{"compound": "aluminium nitride", "space_group": "#186", "system": "ordered alloy formed by replacing 1 out of every 4 Al atoms with Ga, wurtzite phase, neutral Al3GaN4 cell with P3m1 symmetry, Ga ordered in complete (0001) layers", "method": "DFT (r2SCAN)", "remark": "good to about 1 Å³", "volume change per Ga atom (from the pure host) [Å³]": 2.1}